| Formula | System | Theory | Remark | Result |
|---|---|---|---|---|
| free-standing (111) slab of polar orthorhombic (Pca21) Hf0.5Zr0.5O2 with 5 cation layers | polar axis along c, alternating Hf/Zr layers, 1 F⁻ added to the positive face and 1 F substituted for O on the negative face per 1×2 cell (91 Å²) | r2SCAN on r2SCAN+rVV10 geometries | not checked against measurements; includes the effect of the field from its faces' net charge | excess energy normalised to surface area, averaged over both sides, taking the crystal and free HF and H2O at 0 K as zero 1.085 J/m²; energy with respect to the bulk monoclinic (P21/c) phase and isolated HF and H2O molecules at 0 K 362.1 meV per cation; ΔE_rxn per surface charge pair for bare slab + HF → modified slab + H2O -3.720 eV |
| a free-standing (101) film of 8 cation layers cut from polar orthorhombic (Pca21) HfO2 | polar axis c, with 2 × (OH⁻ added on the positive face and H⁺ added on the negative face) per 36 Å² cell | HSE06 on r2SCAN+rVV10 geometries | not checked against measurements; includes the effect of the field from its faces' net charge | surface excess energy per unit area relative to the parent crystal and gaseous H2O at 0 K, averaged over both sides 1.101 J/m²; relative energy ΔE taking the bulk m-phase (P21/c) and isolated H2O at 0 K as zero 385.0 meV per cation; reaction energy relative to the bare film per pair of charges added to the surfaces, with uptake of H2O (negative if favorable) -1.868 eV |